Computed values

* MoRu3Al2 in P4/mmm, Zn substituting for Al, 1 in 8: HSE06 hybrid DFT substitutional energy 1.84 eV
* (1 0 0) MoCs<sub>2</sub>OCl<sub>5</sub> surface in I4mm, 10.7 Å slab: HSE06 hybrid DFT calculated bandgap 2.54 eV
* (1 0 0) AgAuHf surface in P4/nmm, 8.6 Å slab: HISS+SOC calculated bandgap 0.00 eV
* (1 0 0) GaIr<sub>2</sub>TiLa surface in I-4m2, 4.1 Å slab: DFT (PBEsol) surface formation energy 1.60 J m⁻²
* (11-20) RhNaRb<sub>2</sub>Cl<sub>6</sub> surface in P-3m1, 10.4 Å slab: HSE06 hybrid DFT surface formation energy 0.15 J m⁻²
* chalcopyrite copper gallium selenide in I-42d, Ga-site Ti (TiGa), 1 of 8 replaced: SevenNet-l3i5 (machine-learned potential) substitutional energy -0.62 eV
* Ru<sub>8</sub>V<sub>5</sub>TaSc<sub>2</sub> in I4/mmm: PET-OMat-S (machine-learned potential) Voigt–Reuss–Hill shear modulus 88.89 GPa, Young's modulus (Voigt–Reuss–Hill average) 232.7 GPa, maximum zone-centre phonon frequency ω<sub>max</sub> of the modelled cell 315.0 cm-1, alloy formation enthalpy from the P4/mmm parent compounds ScV<sub>3</sub>Ru<sub>4</sub> and ScTa<sub>3</sub>Ru<sub>4</sub> 9.743 meV per atom, polycrystalline Poisson's ratio ν (Hill average) 0.309, longitudinal sound velocity v<sub>l</sub> (polycrystalline) 5.813 km s⁻¹
* Al<sub>7</sub>Cr in Fm-3m, neutral Al vacancy (VAl) (next to 10 Al and 2 Cr), 32-atom simulation cell: PBEsol+SOC (remark: doubtful) net spin magnetic moment per cell 12.01 Bohr magnetons
* TiSbSe<sub>4</sub> in C2/m, sheet, number of layers: 3: r²SCAN-L work function 5.58 eV
* FeLaBa<sub>2</sub>O<sub>6</sub> in Fm-3m, Ba-site Rb (RbBa), 1 of 8 replaced: mBEEF (remark: not the ground state) net spin magnetic moment per cell 13 Bohr magnetons, largest local magnetic moment (spin contribution) 2.500 Bohr magnetons
* Pt3Pd13 in Amm2, neutral Pd vacancy (site 6 of 7), 32-atom cell, Pt-rich: DFT (PBEsol) defect formation enthalpy ΔH<sub>f</sub> 1.27 eV
* Sc3Pt3CuGe2 in P31m, Y substituting for Sc, 1 in 9: r²SCAN+SOC (remark: doubtful: it includes the strain energy of another functional's geometry) substitutional energy 0.04 eV
* La<sub>8</sub>As<sub>3</sub>P<sub>3</sub>N in R-3m, P-site Se (SeP), 1 of 6 replaced: DFT-LDA electronic density of states near the Fermi level (within about 0.4 eV) 0.555 states/eV per atom
* (1 1 0) ThPo<sub>2</sub>Br<sub>2</sub> surface in C2/m, 11.8 Å slab: r2SCAN meta-GGA (remark: doubtful) electronic density of states near the Fermi level (within about 0.2 eV) 0.285 states/eV per atom
* (1 1 0) Al<sub>4</sub>CuCo<sub>2</sub> surface in I4/mmm, 9.8 Å slab: DFT (PBEsol) total magnetic moment per atom 0.22 Bohr magnetons per atom
* Ta2Nb2Se3S3 in Pm: PET-OMat-S (machine-learned potential) B<sub>0</sub> 75 GPa
* IrScO<sub>4</sub> in P2<sub>1</sub>/c: r2SCAN meta-GGA electronic density of states near the Fermi level (within about 0.4 eV) 0.564 states/eV per atom
* Zr3Sb4 in I4/mmm: PET-MAD-S 1.6 (machine-learned potential) formation energy per atom -0.60 eV per atom
* Hf10VSnSb4 in C2, P substituting for Sb, 1 in 8: optB86b-vdW electronic density of states near the Fermi level (within about 0.4 eV) 0.816 states/eV per atom
* Ga<sub>4</sub>In<sub>4</sub>P<sub>7</sub>As in Cm, In-site Cd (CdIn) (site 1 of 4), 1 of 12 replaced: PET-OMat-S (machine-learned potential) substitutional energy 0.61 eV
* Pt<sub>2</sub>ZrSi<sub>2</sub> in P4/nmm: DFT-LDA electronic density of states near the Fermi level (within about 0.4 eV) 0.442 states/eV per atom
* (1 0 1) RuK<sub>2</sub>Cl<sub>4</sub>Br<sub>2</sub> surface in I4/mmm, 11.4 Å slab: r2SCAN meta-GGA mean NN distance 2.582 Å, extent of the slab's atomic coordinates along the surface normal 9.131 Å, shortest nearest-neighbor distance 2.329 Å
* Ti3WRu2, (110) film, about 9 Å thick, with Pt for the outermost Ru: HSE06 hybrid DFT (remark: doubtful: this k-mesh is coarse for a metal) work function 4.65 eV
* Mo<sub>2</sub>TiSiC<sub>4</sub> in P3m1: r2SCAN meta-GGA volume 12.3 Å³ per atom